Calculated properties

AuGeP in R3m by Meep, on r2SCAN with the gap of HSE06 -> 248 nm extinction ratio as a wire-grid polarizer 35.4 dB, WGP transmission T (λ = 248 nm) 46 %
LiZr3TaN6 in C2, gap: HSE06, wavelength: 248, period: 100, width: 30, height: 150 by Meep, on PBEsol with the gap of HSE06 -> 248 nm extinction ratio as a wire-grid polarizer 45.2 dB, WGP transmission T (λ = 248 nm) 40 %
Mg8Ru5Os3B32 in Pm, gap: HSE06, wavelength: 248, period: 100, width: 30, height: 150 by Meep, on r2SCAN -> 248 nm extinction ratio as a wire-grid polarizer 38.9 dB, WGP transmission T (λ = 248 nm) 42 %
tetragonal PbTiO3 in P4mm by Meep, on r2SCAN+U with the gap of HSE06 -> 248 nm extinction ratio as a wire-grid polarizer 25.5 dB, WGP transmission T (λ = 248 nm) 39 %
BaSr2SbN in P6_3/mmc by Meep, on r2SCAN with the gap of HSE06 -> 248 nm extinction ratio as a wire-grid polarizer 28.7 dB, WGP transmission T (λ = 248 nm) 46 %
pyrochlore Y2Ti2O7 by Meep, on r2SCAN with the gap of HSE06 -> 248 nm extinction ratio as a wire-grid polarizer 17.9 dB, WGP transmission T (λ = 248 nm) 49 %
Ta2NbN5 in Cmcm by Meep, on r2SCAN with the gap of HSE06 -> 248 nm extinction ratio as a wire-grid polarizer 44.4 dB, WGP transmission T (λ = 248 nm) 40 %
Ca4SnTe5 in R-3m by Meep, on r2SCAN+rVV10 with the gap of HSE06 -> 248 nm extinction ratio as a wire-grid polarizer 28.0 dB, WGP transmission T (λ = 248 nm) 47 %
SrLa2Se2S2 in Fdd2 by Meep, on r2SCAN with the gap of HSE06 -> 248 nm extinction ratio as a wire-grid polarizer 55.9 dB, WGP transmission T (λ = 248 nm) 40 %
Sb8Se3 in R-3m by Meep, on r2SCAN+D4 -> 248 nm extinction ratio as a wire-grid polarizer 19.1 dB, WGP transmission T (λ = 248 nm) 48 %
Li14Mg4Cd2ZnSi7Te28 in I-4 by Meep, on r2SCAN with the gap of HSE06 -> 248 nm extinction ratio as a wire-grid polarizer 62.0 dB, WGP transmission T (λ = 248 nm) 41 %
Li5AgIn4Al2Te12 in I-4 by Meep, on r2SCAN with the gap of HSE06 -> 248 nm extinction ratio as a wire-grid polarizer 51.7 dB
PbSnO2 in P4mm by Meep, on r2SCAN with the gap of HSE06 -> 248 nm extinction ratio as a wire-grid polarizer 40.7 dB, WGP transmission T (λ = 248 nm) 43 %
La5Si3O13 in P6_3/m by Meep, on r2SCAN with the gap of HSE06 -> 248 nm extinction ratio as a wire-grid polarizer 0.3 dB, WGP transmission T (λ = 248 nm) 99 %
CoTiN2 in I-42d by Meep, on r2SCAN with the gap of HSE06 -> 248 nm extinction ratio as a wire-grid polarizer 24.4 dB, WGP transmission T (λ = 248 nm) 46 %
PdSb4O6 in Fd-3m by Meep, on r2SCAN+rVV10 with the gap of HSE06 -> 248 nm extinction ratio as a wire-grid polarizer 22.6 dB, WGP transmission T (λ = 248 nm) 46 %
Nb15Si4N21 in P-6m2, gap: HSE06, wavelength: 248, period: 100, width: 30, height: 150 by Meep, on r2SCAN -> 248 nm extinction ratio as a wire-grid polarizer 45.4 dB, WGP transmission T (λ = 248 nm) 42 %
ScHfAu4 in P4/mmm by Meep, on r2SCAN -> 248 nm extinction ratio as a wire-grid polarizer 39.0 dB, WGP transmission T (λ = 248 nm) 42 %
Mg3Ru3Al2B16 in P-62m by Meep, on r2SCAN -> 248 nm extinction ratio as a wire-grid polarizer 36.5 dB, WGP transmission T (λ = 248 nm) 44 %
La4RuN5 in Immm, gap: HSE06, wavelength: 248, period: 100, width: 30, height: 150 by Meep, on r2SCAN+rVV10 -> 248 nm extinction ratio as a wire-grid polarizer 30.0 dB, WGP transmission T (λ = 248 nm) 46 %
chalcopyrite LiAlTe2 by Meep, on r2SCAN+rVV10 with the gap of HSE06 -> 248 nm extinction ratio as a wire-grid polarizer 44.8 dB, WGP transmission T (λ = 248 nm) 32 %
Li2HfMoO6 in R3, gap: HSE06, wavelength: 248, period: 100, width: 30, height: 150 by Meep, on r2SCAN with the gap of HSE06 -> 248 nm extinction ratio as a wire-grid polarizer 45.3 dB, WGP transmission T (λ = 248 nm) 38 %
MgRu3B4 in P6_3/m by Meep, on r2SCAN -> 248 nm extinction ratio as a wire-grid polarizer 31.3 dB, WGP transmission T (λ = 248 nm) 47 %
LiGaTe2 in P3m1 by Meep, on r2SCAN+rVV10 with the gap of HSE06 -> 248 nm extinction ratio as a wire-grid polarizer 30.9 dB, WGP transmission T (λ = 248 nm) 45 %